{"formula": "ionizing collision of an electron with a free TaH2Cl3 molecule producing TaHCl3 + H⁺ + 2e", "xc": "PBE0-D3(BJ)//ωB97X-D3(BJ)", "remark": "not checked against measurements", "thermochemical threshold energy at 0 K [eV]": 16.13}